Relaxed structures from a DFT study of an extra O atom in amorphous Ta50N32O18

They can include metastable forms, forms that only their symmetry keeps from distorting, and reference structures, such as a clean host or a free molecule. Many lattices were held, and may come from another functional. Learned potentials proposed many of the starting structures, and made any amorphous part.

A cell of the glass with one added O atom (36 N, 21 O and 56 Ta atoms), relaxed in r2SCAN:
113
Lattice="10.8129 0.0609 -0.1128 0.0621 11.2094 0.1189 -0.1143 0.1203 11.2082" pbc="T T T"
Ta 2.278 3.62 0.086
Ta 7.119 8.305 0.172
O 3.618 8.873 0.23
N 9.108 5.942 0.346
Ta 7.624 2.595 0.392
Ta 9.548 11.067 0.521
O 10.26 9.028 0.567
N 3.627 5.338 0.73
Ta 1.563 9.222 0.665
O 9.697 1.958 0.794
Ta 10.231 4.076 0.813
Ta 4.914 1.891 1.03
O 6.376 10.071 1.028
Ta 4.683 7.277 1.114
O 0.662 10.951 1.212
Ta 2.115 0.949 1.394
N 5.989 3.674 1.433
Ta 1.832 6.152 1.427
Ta 4.248 10.405 1.476
Ta 7.255 5.381 1.65
Ta 9.941 7.431 1.773
O 8.191 8.407 1.847
N 3.096 2.72 2.022
N 8.556 3.75 2.197
Ta 7.023 0.242 2.257
N 1.123 7.89 2.35
N 10.728 5.502 2.455
O 9.185 11.206 2.461
Ta 4.334 4.258 2.787
N 5.296 6.179 2.799
N 4.527 8.742 2.819
Ta 9.67 2.002 2.94
O 1.043 1.631 3.039
Ta 1.221 3.752 3.018
Ta 6.884 2.81 3.211
Ta 6.647 7.909 3.233
N 3.268 11.105 3.183
N 2.645 5.46 3.416
N 7.944 6.201 3.417
Ta 2.295 9.212 3.416
O 9.997 7.937 3.739
N 6.997 9.922 3.722
Ta 2.959 1.726 4.1
Ta 9.355 4.595 4.061
Ta 0.889 6.587 4.198
Ta 3.851 7.2 4.179
Ta 4.98 10.336 4.254
Ta 6.126 5.472 4.614
O 0.999 10.043 4.582
O 9.943 1.347 4.834
N 6.697 1.442 4.805
N 7.486 3.924 5.14
N 0.588 4.665 5.053
Ta 8.704 7.129 5.143
Ta 2.854 4.541 5.42
N 4.196 0.625 5.512
O 1.687 1.177 5.552
Ta 5.478 3.086 5.631
Ta 7.676 9.675 5.557
Ta 0.362 2.768 5.818
Ta 0.479 8.691 5.821
Ta 8.422 2.257 5.928
N 4.433 6.078 5.99
N 9.384 8.848 6.22
N 5.776 9.864 6.258
Ta 5.893 7.721 6.397
O 8.151 0.131 6.488
Ta 6.032 0.698 6.616
Ta 3.662 9.868 6.626
Ta 2.995 1.897 6.9
Ta 7.787 5.079 6.92
Ta 0.056 5.748 6.855
Ta 2.931 6.996 7.121
N 1.883 8.901 7.21
N 5.029 2.365 7.718
O -0.015 11.146 7.715
N 0.835 2.339 7.815
Ta 4.828 4.631 7.797
N 4.427 8.434 7.871
O 8.85 1.874 8.025
N 6.345 6.135 7.97
Ta 9.046 7.748 7.952
N 3.153 0.153 8.109
Ta 1.848 4.125 8.228
Ta 9.89 3.566 8.432
N 9.335 5.663 8.388
Ta 9.177 10.998 8.429
O 6.815 0.456 8.544
N 1.397 6.233 8.465
Ta 6.991 2.642 8.686
Ta 0.917 8.284 8.931
Ta 1.293 0.713 9.048
O 9.938 9.295 8.968
Ta 5.391 7.311 9.28
Ta 3.898 2.037 9.548
N 3.452 4.175 9.538
Ta 3.72 9.791 9.49
O 7.718 7.589 9.624
O 10.159 0.585 9.883
Ta 7.612 5.459 9.852
Ta 2.956 6.246 9.93
N 1.682 10.013 9.891
N 8.504 3.596 10.044
O 5.709 9.281 9.952
N 0.445 3.99 10.085
Ta 10.731 6.065 10.161
Ta 6.455 0.283 10.514
O 8.126 10.242 10.534
N 1.98 1.716 10.635
N 4.411 0.351 10.657
Ta 5.076 4.544 10.777
N 1.374 7.44 10.831
N 6.16 6.413 11.194

A cell of the glass with one added O atom (36 N, 21 O and 56 Ta atoms), relaxed in r2SCAN:
113
Lattice="11.3117 -0.0504 -0.1958 -0.054 11.1777 -0.075 -0.2001 -0.0748 10.9276" pbc="T T T"
N 7.953 3.31 0.093
N 6.949 6.144 0.314
N 1.383 6.596 0.343
Ta 3.759 4.653 0.445
O 3.551 0.92 0.576
Ta 9.667 2.157 0.586
O 0.457 9.283 0.595
Ta 10.823 7.222 0.745
Ta 9.826 10.032 0.732
N 5.455 3.806 0.856
Ta 8.902 5.111 0.99
O 0.354 2.412 1.141
Ta 0.401 4.409 1.125
N 4.236 6.648 1.065
Ta 7.473 7.997 1.229
O 7.979 1.091 1.361
N 2.997 9.475 1.433
Ta 6.56 10.639 1.394
Ta 6.924 2.808 1.828
N 2.353 4.311 1.763
O 10.351 0.505 2.043
Ta 2.374 6.484 2.119
Ta 3.608 0.125 2.236
N 9.2 6.938 2.157
Ta 4.613 8.438 2.187
N 8.335 9.751 2.183
O 5.5 1.179 2.34
Ta 5.694 5.568 2.254
N 7.591 4.647 2.726
Ta 1.147 9.061 2.658
O 1.674 0.032 2.808
Ta 0.447 1.808 3.147
N 6.603 7.339 3.113
Ta 9.777 8.592 3.31
Ta 8.804 0.51 3.424
O 2.589 2.333 3.439
Ta 9.381 3.604 3.413
Ta 3.463 4.16 3.519
N 0.143 3.789 3.593
N 7.736 2.22 3.837
Ta 0.049 5.861 3.937
N 2.203 5.741 4.036
Ta 6.892 9.331 3.977
Ta 8.271 6.249 4.083
N 4.797 8.695 4.321
N 0.094 9.801 4.286
O 3.886 0.181 4.372
Ta 5.978 1.152 4.431
Ta 6.488 3.936 4.467
Ta 2.878 7.763 4.573
N 8.858 10.04 4.596
O 4.649 2.866 4.825
N 10.056 7.186 4.935
Ta 1.952 10.623 4.915
Ta 5.576 6.712 4.984
N 0.911 1.311 5.079
Ta 10.499 -0.031 5.487
Ta 2.778 2.299 5.66
Ta 0.113 3.143 5.722
Ta 8.479 2.286 5.852
Ta 0.415 8.374 5.854
Ta 4.699 10.131 5.912
Ta 2.122 5.197 6.031
N 7.407 6.963 5.966
N 5.714 4.831 6.148
N 3.742 6.66 6.087
Ta 8.722 8.64 6.122
N 6.708 9.53 6.11
N 5.403 0.817 6.432
Ta 10.68 5.916 6.56
O 10.368 1.674 6.698
O 0.856 10.363 6.655
Ta 5.513 2.807 6.994
O 9.158 10.651 6.974
Ta 7.587 5.09 7.074
Ta 7.228 0.158 7.206
N 3.362 3.716 7.171
O 8.957 3.626 7.424
N 0.538 4.371 7.37
Ta 4.486 5.503 7.629
Ta 2.851 7.881 7.604
Ta 6.251 8.171 7.625
N 0.663 7.443 7.752
Ta 2.435 0.16 7.89
N 9.266 6.084 8.026
N 8.244 8.48 8.226
Ta 1.821 3.085 8.454
N 6.33 6.168 8.531
Ta 10.224 0.617 8.604
Ta 10.314 8.06 8.593
O 0.834 1.226 8.744
Ta 7.797 2.482 8.752
O 10.737 9.903 8.76
N 2.425 9.623 8.903
Ta 4.511 9.915 9.007
O 7.993 0.34 9.114
N 5.694 2.504 9.078
Ta 9.935 4.456 9.242
Ta 1.19 6.041 9.28
N 9.774 2.419 9.475
O 4.424 5.117 9.624
Ta 8.073 6.734 9.589
N 2.933 7.09 9.581
Ta 7.31 9.645 9.757
Ta 4.198 1.469 9.851
Ta 6.372 4.417 9.902
N 0.57 4.21 10.033
O 3.006 3.036 10.052
Ta 4.959 7.172 10.135
O 5.646 10.969 10.368
O 10.125 0.326 10.588
Ta 2.12 8.625 10.578
N 8.956 8.326 10.685

A cell of the glass after its guest was taken out (36 N, 20 O and 56 Ta atoms), relaxed in r2SCAN:
112
Lattice="11.3117 -0.0504 -0.1958 -0.054 11.1777 -0.075 -0.2001 -0.0748 10.9276" pbc="T T T"
N 7.957 3.3 0.082
N 6.945 6.134 0.314
N 1.386 6.585 0.343
Ta 3.752 4.656 0.447
O 3.566 0.884 0.562
Ta 9.664 2.151 0.592
O 0.456 9.277 0.605
Ta 9.833 10.017 0.736
N 5.45 3.802 0.85
Ta 10.835 7.218 0.788
Ta 8.898 5.107 0.976
O 0.36 2.41 1.14
Ta 0.399 4.41 1.13
N 4.234 6.648 1.067
Ta 7.491 7.982 1.224
O 7.977 1.073 1.34
N 2.987 9.459 1.439
Ta 6.564 10.613 1.378
Ta 6.921 2.793 1.811
N 2.348 4.322 1.77
O 10.352 0.489 2.06
Ta 2.373 6.498 2.125
Ta 3.614 0.094 2.235
N 9.223 6.926 2.186
Ta 4.617 8.436 2.194
N 8.332 9.736 2.187
O 5.495 1.153 2.324
Ta 5.69 5.558 2.254
N 7.58 4.641 2.716
Ta 1.138 9.076 2.675
O 1.675 0.056 2.824
Ta 0.446 1.829 3.143
N 6.599 7.331 3.105
Ta 9.779 8.615 3.342
Ta 8.791 0.479 3.413
Ta 9.364 3.587 3.365
O 2.542 2.37 3.478
Ta 3.447 4.176 3.538
N 0.123 3.793 3.608
N 7.737 2.212 3.808
Ta 0.003 5.884 3.909
N 2.168 5.749 4.037
Ta 6.89 9.307 3.976
Ta 8.264 6.242 4.081
N 4.791 8.692 4.327
N 0.071 9.843 4.31
O 3.89 0.167 4.362
Ta 5.967 1.169 4.411
Ta 6.468 3.922 4.46
Ta 2.862 7.78 4.579
N 8.857 10.05 4.622
O 4.621 2.859 4.844
N 10.06 7.191 4.933
Ta 1.922 10.664 4.929
Ta 5.563 6.708 4.987
N 0.859 1.37 5.137
Ta 10.456 0.199 5.509
Ta 2.73 2.334 5.679
Ta 0.034 3.196 5.748
Ta 8.492 2.328 5.819
Ta 0.422 8.416 5.851
Ta 4.714 10.144 5.914
Ta 2.109 5.212 6.024
N 7.409 6.949 5.964
N 3.723 6.654 6.081
Ta 8.73 8.621 6.115
N 6.711 9.518 6.11
N 5.712 4.821 6.157
N 5.446 0.809 6.421
Ta 10.694 5.969 6.556
O 0.822 10.391 6.67
Ta 5.503 2.79 6.994
O 9.266 10.598 6.989
Ta 7.353 0.182 7.105
Ta 7.601 5.075 7.066
N 3.355 3.736 7.182
O 9.005 3.602 7.388
N 0.502 4.398 7.404
Ta 4.489 5.513 7.634
Ta 2.857 7.885 7.614
Ta 6.257 8.154 7.624
N 0.686 7.475 7.756
Ta 2.449 0.158 7.88
N 9.276 6.062 8.027
N 8.257 8.463 8.219
Ta 1.8 3.096 8.437
N 6.346 6.149 8.525
Ta 10.247 0.553 8.618
Ta 10.32 8.027 8.603
O 0.816 1.235 8.716
Ta 7.808 2.447 8.704
O 10.757 9.869 8.823
N 2.427 9.627 8.914
Ta 4.51 9.906 9.027
O 8.035 0.314 9.073
N 5.711 2.498 9.071
Ta 9.944 4.417 9.221
Ta 1.2 6.038 9.274
N 9.763 2.39 9.456
O 4.444 5.113 9.629
Ta 8.082 6.718 9.594
N 2.941 7.088 9.587
Ta 7.325 9.639 9.734
Ta 4.187 1.484 9.847
Ta 6.39 4.403 9.903
O 2.994 3.039 10.043
N 0.554 4.215 10.04
Ta 4.969 7.169 10.144
O 5.677 10.966 10.333
O 10.129 0.322 10.614
Ta 2.118 8.62 10.58
N 8.963 8.31 10.693

A cell of the glass after its guest was taken out (36 N, 20 O and 56 Ta atoms), relaxed in r2SCAN:
112
Lattice="11.3117 -0.0504 -0.1958 -0.054 11.1777 -0.075 -0.2001 -0.0748 10.9276" pbc="T T T"
N 7.988 3.287 0.224
N 1.528 6.702 0.158
N 7.007 6.067 0.349
Ta 3.79 4.555 0.446
O 3.555 0.808 0.512
O 0.432 9.209 0.487
Ta 9.647 2.112 0.683
Ta 10.877 7.185 0.698
Ta 9.869 9.998 0.761
N 5.471 3.732 0.893
Ta 8.93 5.062 0.995
N 4.229 6.572 1.01
Ta 0.397 4.322 1.063
O 0.339 2.373 1.242
Ta 7.51 7.936 1.277
O 7.934 1.041 1.399
N 2.965 9.376 1.405
Ta 6.572 10.557 1.447
N 2.313 4.31 1.73
Ta 6.906 2.745 1.903
Ta 2.338 6.488 2.023
O 10.271 0.475 2.066
Ta 4.641 8.39 2.13
Ta 3.584 0.028 2.165
Ta 5.696 5.522 2.26
N 9.353 6.842 2.255
N 8.34 9.706 2.259
O 5.442 1.088 2.392
Ta 1.099 9.052 2.574
O 1.637 0.05 2.798
N 7.58 4.625 2.773
N 6.619 7.281 3.131
Ta 0.339 1.762 3.262
Ta 8.71 0.503 3.435
Ta 9.767 8.601 3.35
O 2.461 2.364 3.511
Ta 9.267 3.529 3.513
Ta 3.385 4.183 3.482
N 0.033 3.739 3.707
Ta -0.1 5.889 3.797
N 7.544 2.144 3.913
N 2.082 5.741 3.961
Ta 6.86 9.272 4.018
Ta 8.219 6.239 4.133
N 4.772 8.615 4.238
N 0.071 9.813 4.227
O 3.841 0.081 4.262
Ta 6.442 3.952 4.52
Ta 2.821 7.737 4.493
Ta 5.74 1.097 4.57
O 4.582 2.93 4.667
N 8.785 10.116 4.755
Ta 1.924 10.596 4.848
N 10.02 7.178 4.933
Ta 5.497 6.69 5.048
N 0.852 1.43 5.242
Ta 10.557 0.007 5.391
Ta 2.793 2.301 5.628
Ta 0.001 3.293 5.784
Ta 0.348 8.441 5.821
Ta 4.655 10.026 5.788
Ta 8.305 2.129 5.888
Ta 2.084 5.184 5.957
N 7.346 6.946 6.017
N 3.616 6.649 6.098
Ta 8.64 8.608 6.091
N 5.672 4.866 6.235
N 6.694 9.596 6.236
N 4.606 1.036 6.487
Ta 10.661 5.999 6.534
O 0.916 10.39 6.592
O 9.863 1.042 7.02
Ta 5.387 2.948 7.048
Ta 7.625 5.04 7.025
N 3.374 3.802 7.085
O 9.062 3.512 7.355
N 0.554 4.508 7.445
Ta 2.769 8.166 7.407
Ta 6.377 0.211 7.478
N 0.655 7.511 7.707
Ta 6.253 8.142 7.66
Ta 2.93 0.253 7.801
Ta 4.357 5.607 7.766
N 9.282 6.045 8.038
N 8.251 8.501 8.199
Ta 1.902 3.247 8.388
N 6.355 6.126 8.538
Ta 10.285 8.065 8.563
O 10.655 9.984 8.603
Ta 7.899 2.368 8.669
Ta 10.698 0.691 8.791
O 1.202 1.224 8.821
N 2.493 9.661 8.898
O 7.946 0.248 8.957
N 5.879 2.309 8.986
Ta 1.3 6.056 9.127
Ta 10.006 4.413 9.201
N 3.175 7.026 9.169
Ta 4.612 9.871 9.168
N 9.802 2.382 9.544
Ta 8.104 6.672 9.604
O 4.571 5.061 9.733
Ta 7.453 9.666 9.776
Ta 4.33 1.447 9.873
Ta 6.496 4.302 9.885
O 3.089 2.978 10.03
N 0.628 4.239 10.038
Ta 5.153 7.12 10.234
Ta 2.357 8.481 10.471
O 5.754 10.953 10.472
O 10.245 0.293 10.658
N 8.974 8.271 10.688

A cell of the glass with one added O atom (36 N, 21 O and 56 Ta atoms), relaxed in r2SCAN:
113
Lattice="11.033 0.027 0.0699 0.0277 11.1666 0.1442 0.0723 0.1456 11.45" pbc="T T T"
Ta 6.159 3.791 0.284
N 5.418 5.73 0.334
Ta 8.227 1.676 0.411
Ta 5.411 0.552 0.5
N 4.648 2.482 0.545
Ta 5.408 8.909 0.645
N 10.934 5.034 0.69
N 1.946 1.542 0.811
O 8.496 6.373 0.935
Ta 9.021 4.322 1.08
N 9.132 10.927 1.117
N 10.035 2.459 1.188
N 1.897 6.988 1.192
Ta 10.992 9.65 1.167
N 3.862 10.458 1.373
Ta 0.927 3.337 1.615
Ta 3.71 6.016 1.59
N 2.844 4.168 1.89
Ta 6.814 5.99 1.943
O 10.441 7.871 2.047
N 6.716 8.255 2.111
Ta 2.807 8.753 2.079
Ta 1.754 0.304 2.424
Ta 7.454 10.252 2.391
N 5.848 4.006 2.473
Ta 9.861 0.831 2.609
Ta 4.182 2.694 2.633
Ta 7.294 2.566 2.881
N 8.375 4.668 2.949
Ta 0.935 6.49 2.929
N 0.115 10.227 3.062
N 5.111 6.372 3.204
N 0.526 4.502 3.307
Ta 4.737 10.973 3.31
O 4.339 8.869 3.493
N 5.818 1.479 3.613
Ta 9.751 8.882 3.829
N 1.865 8.156 3.906
O 8.932 2.142 3.999
Ta 2.475 4.298 4.107
Ta 6.311 7.938 4.125
O 10.334 6.805 4.326
N 6.552 10.083 4.276
Ta 5.419 4.69 4.437
Ta 3.536 6.942 4.419
Ta 10.872 2.818 4.539
Ta 8.57 5.785 4.575
O 8.21 7.871 4.704
Ta 2.581 1.443 4.88
Ta 8.302 0.188 4.989
O 6.862 3.403 5
Ta 0.36 10.867 5.018
Ta 3.04 9.485 5.178
N 4.157 0.118 5.346
O 6.75 6.036 5.324
Ta 5.548 1.817 5.593
N 9.553 4.407 5.604
N 3.738 5.228 5.65
Ta 0.678 7.733 5.593
N 1.582 3.178 5.657
N 4.849 8.242 5.787
Ta 8.416 2.782 6.307
Ta 5.797 10.12 6.269
N 1.478 0.646 6.648
N 2.397 8.193 6.784
Ta 9.622 9.393 6.8
N 7.68 9.937 6.849
Ta 3.388 3.519 6.931
Ta 0.103 4.079 6.905
N 0.416 6.24 7.017
Ta 10.412 1.062 7.051
O 5.391 3.3 7.087
Ta 2.473 6.054 7.282
Ta 3.553 0.442 7.424
O 8.778 7.582 7.51
Ta 1.35 9.842 7.535
N 5.677 0.579 7.587
Ta 4.32 8.222 7.841
Ta 7.777 0.371 8.062
N 7.662 2.592 8.203
N 1.796 4.175 8.188
Ta 10.538 7.351 8.515
Ta 7.226 8.486 8.533
Ta 1.532 2.028 8.562
N 5.752 7.073 8.74
N 3.625 2.261 8.767
Ta 5.728 2.279 8.868
O 10.291 4.722 8.909
N 3.091 6.942 9.014
N 10.703 1.201 9.136
Ta 9.509 2.909 9.095
O 2.23 11.075 9.083
O 0.825 8.748 9.231
Ta 10.295 10.325 9.437
Ta 5.43 10.484 9.548
O 5.621 4.094 9.778
Ta 4.604 5.91 9.854
O 9.243 6.925 9.928
N 6.824 0.877 10.144
Ta 0.918 4.437 10.139
O 0.726 6.594 10.108
O 3.89 9.269 10.297
N 6.658 8.894 10.449
O 2.947 4.643 10.52
Ta 3.068 2.649 10.82
Ta 2.266 7.928 10.779
O 8.155 3.718 10.854
Ta 7.995 10.39 10.945
O 0.618 10.801 10.919
Ta 0.199 1.666 11.024
O 9.71 9.056 11.133
Ta 2.697 10.789 11.122
Ta 10.314 7.062 11.539

A cell of the glass after its guest was taken out (36 N, 20 O and 56 Ta atoms), relaxed in r2SCAN:
112
Lattice="11.033 0.027 0.0699 0.0277 11.1666 0.1442 0.0723 0.1456 11.45" pbc="T T T"
Ta 6.146 3.799 0.291
N 5.402 5.745 0.339
Ta 8.222 1.676 0.423
Ta 5.408 0.559 0.494
N 4.64 2.484 0.564
N 10.931 5.035 0.688
Ta 5.42 8.906 0.651
N 1.921 1.539 0.824
O 8.489 6.373 0.907
Ta 9.011 4.33 1.078
N 9.131 10.924 1.125
N 10.023 2.453 1.218
N 1.934 7.051 1.226
Ta 10.951 9.665 1.171
N 3.882 10.467 1.361
Ta 0.907 3.349 1.634
Ta 3.688 6.034 1.622
N 2.822 4.171 1.91
Ta 6.806 6.005 1.92
O 10.476 7.837 2.01
N 6.753 8.267 2.101
Ta 2.833 8.771 2.098
Ta 1.739 0.302 2.433
Ta 7.429 10.263 2.373
N 5.847 4.027 2.48
Ta 9.85 0.8 2.638
Ta 4.176 2.718 2.661
Ta 7.299 2.599 2.89
N 8.378 4.69 2.946
Ta 0.832 6.536 2.985
N 0.118 10.183 3.067
N 5.123 6.388 3.205
N 0.464 4.545 3.333
Ta 4.757 10.985 3.311
O 4.386 8.889 3.489
N 5.839 1.489 3.602
N 1.971 8.153 3.901
Ta 9.835 8.669 3.862
O 8.926 2.137 4.029
Ta 2.452 4.325 4.106
Ta 6.324 7.933 4.125
N 6.597 10.086 4.28
Ta 10.858 2.856 4.537
Ta 5.428 4.701 4.45
Ta 8.662 5.832 4.54
Ta 3.566 6.951 4.45
O 8.235 7.89 4.715
Ta 2.575 1.447 4.865
Ta 8.285 0.203 5.008
O 6.861 3.407 5.017
Ta 0.339 10.821 5.013
Ta 3.064 9.491 5.187
N 4.161 0.124 5.335
O 6.783 6.073 5.263
Ta 0.674 7.691 5.506
Ta 5.531 1.825 5.581
N 1.57 3.176 5.648
N 9.572 4.449 5.618
N 3.748 5.212 5.659
N 4.881 8.241 5.785
Ta 8.427 2.801 6.308
Ta 5.802 10.133 6.266
N 1.463 0.625 6.631
N 2.428 8.152 6.725
Ta 9.608 9.362 6.768
Ta 3.364 3.512 6.935
Ta 0.116 4.083 6.907
N 7.683 9.942 6.862
N 0.423 6.229 7.014
Ta 10.409 1.049 7.055
O 5.373 3.294 7.082
Ta 2.465 6.046 7.284
Ta 3.545 0.426 7.424
O 8.765 7.57 7.505
Ta 1.343 9.811 7.5
N 5.668 0.582 7.594
Ta 4.327 8.228 7.83
Ta 7.774 0.379 8.059
N 7.652 2.596 8.191
N 1.792 4.166 8.206
Ta 10.534 7.342 8.49
Ta 7.224 8.494 8.53
Ta 1.529 2.011 8.576
N 5.745 7.077 8.746
N 3.62 2.25 8.778
Ta 5.72 2.286 8.866
O 10.292 4.7 8.918
N 3.087 6.949 9.005
N 10.699 1.196 9.14
Ta 9.497 2.896 9.1
O 2.213 11.056 9.069
O 0.81 8.741 9.209
Ta 10.289 10.321 9.426
Ta 5.428 10.488 9.552
O 5.618 4.097 9.783
Ta 4.592 5.916 9.857
O 9.244 6.916 9.908
N 6.817 0.893 10.143
O 0.734 6.59 10.103
Ta 0.917 4.427 10.151
O 3.882 9.27 10.291
N 6.662 8.901 10.446
O 2.943 4.64 10.529
Ta 3.058 2.641 10.841
Ta 2.267 7.924 10.773
O 8.145 3.701 10.857
Ta 8 10.395 10.932
O 0.609 10.794 10.921
Ta 0.181 1.657 11.039
O 9.691 9.046 11.136
Ta 2.686 10.788 11.111
Ta 10.309 7.054 11.516
